DFT results

Q: What does r2SCAN with a full core hole give for an O atom (neighbours Zn at 1.91 Å (which has 4 O), Zn at 2.04 Å (5 O), In at 2.12 Å (6 O)) in amorphous In-Ga-Zn oxide (In:Ga:Zn = 4:2:3) (defect-free, quenched sample 4, rearranged to a lower form, 1 eV broadening, energy scale calibrated to ZnO's measured peak) (remark: such values missed their lab check; a learned potential made the glass)?
A: The leading-edge position of the O K-edge XAS at σ_abs = 0.25 Mb is 531.29 eV, the spectral centroid E_c of the oxygen K-edge absorption in the range 528 to 548 eV is 538.50 eV, the X-ray absorption peak energy E_p (O K edge, 1st of 2 peaks) is 533.8 eV and the O K-edge photoabsorption peak location (no. 2 of 2) is 540.3 eV.

Q: What does DD-PBE0 on HSE06 geometries give for a hydrogen–silver defect pair (Hᵢ–Ag_Si) in silicon (charge -1, spin 1/2, about Cs symmetry, nucleus: Si with 4 Si at 2.35 to 2.36 Å, 3.8 Å from the atom with the most spin, mean of 2 alike, the lower in axial coupling's size of 2 such) (remark: not fully relaxed; the isotropic part lacks core polarization)?
A: The isotropic part of the ²⁹Si hyperfine tensor is -12.1 MHz and the ²⁹Si anisotropic HFCC A_aniso (A∥ = A_iso + 2A_aniso) is -2.02 MHz.

Task: estimate the LAK on r2SCAN geometries result for an In atom (bonded to 5 O; to 6 O without the defect; 2.52 Å from the defect) at interstitial H (charge +1; as a hydroxyl; nearest metals In at 2.5 Å, In at 2.6 Å, In at 2.7 Å, In at 2.7 Å and In at 2.7 Å) in amorphous In₂O₃ (a-In₂O₃) (remark: such values missed their lab check, which had only other elements; a learned potential made the glass).
Answer: QCC C_Q for In-115 184 MHz

Q: What does LAK on r2SCAN geometries give for an In atom (neighbours O at 2.16, 2.16, 2.24 and 2.32 Å; nearest metal Zn at 3.29 Å; 1.96 Å from the defect) with the most spin in its sphere at an O vacancy (charge +1; the missing O was bonded to 1 In, 1 Ga and 1 Zn; nearest metals In at 2.0 Å, Zn at 2.0 Å, Ga at 2.6 Å, Ga at 3.2 Å and In at 3.8 Å) in amorphous phase of InGaZnO₄ (3 K/ps quench) (remark: not checked against measurements; a learned potential made the glass; it may ionize in a larger cell; the isotropic part lacks core polarization; this form is never the stable one in HSE06)?
A: The A_iso(¹¹⁵In) is 5217 MHz, the ¹¹⁵In HFCC (smallest-magnitude principal component) is 5137 MHz, the middle eigenvalue of the In-115 hyperfine matrix (ordered by magnitude) is 5138 MHz and the largest-magnitude principal value of the ¹¹⁵In hyperfine tensor is 5376 MHz.

Q: What does transition-state theory on optB88-vdW//r2SCAN+rVV10 give for the reaction [C2H5O]* + Mo(NtBu)2(NMe2)2 → NMe2* + [C2H5O]Mo(NtBu)2(NMe2) (Mo(NtBu)2(NMe2)2 = bis(tert-butylimido)bis(dimethylamido)molybdenum) at a full inhibitor layer of ethanol (bound by EtOH + OH* → C2H5O* + H2O; 5.4 per nm²) on amorphous Al₂O₃ film surface with an areal OH density of 7.2/nm² (surface cell area 1.11 nm², p = 10 Pa) (remark: not checked against measurements; crowded by its periodic images; from a constrained structure, not a true saddle; in the adsorbed product the ligand only bridges to the surface; one patch of a glass that a learned potential made; the constraint may raise the top; the products lie above the transition state; the slab has a lower form; with estimated vibrations)?
A: The log10(net TOF / s⁻¹) at 150 °C, without competing reactions is -15.1, the log10(net TOF / s⁻¹) at 250 °C, without competing reactions is -13.3 and the log10(net TOF / s⁻¹) at 350 °C, without competing reactions is -12.0.

Q: What does r2SCAN+rVV10//rev-vdW-DF2 give for Ru(acac)2 adsorbed on Ru/Si-terminated CsCl-type RuSi(110) (acac: acetylacetonate) (remark: the same calculation in rev-vdW-DF2 missed its lab check)?
A: The ΔE_form (ref. Ru(s), CH₄(g), H₂O(g), H₂(g)) is 10.84 eV.

Q: What does DD-PBE0 give for interstitial molecular H₂ in amorphous In-Ga-Zn-O with In:Ga:Zn of 3:1:2 (Fermi level at the CBM, referenced to gas-phase H₂) (remark: a learned potential made the glass; not checked against measurements)?
A: The SD of ΔE_f over void-adjacent sites (q = 0, no H₂ dissociation) is 0.17 eV.

Q: What does PBEsol give for polar orthorhombic (Pca21) Hf0.75Zr0.25O2 with Sc on 6.25% of the cation sites and compensating vacancies on 1.56% of the O sites (stress-free, one quasi-random Hf23Zr7Sc2O63 cell)?
A: The average clamped static dielectric constant is 23.0, the static dielectric tensor component ε_11 at fixed strain, with 1 along the long axis a is 20.4, the ε_22(0), electronic plus ionic, at fixed strain is 24.8 and the low-frequency dielectric constant along [001], the polar axis, at constant strain is 23.9.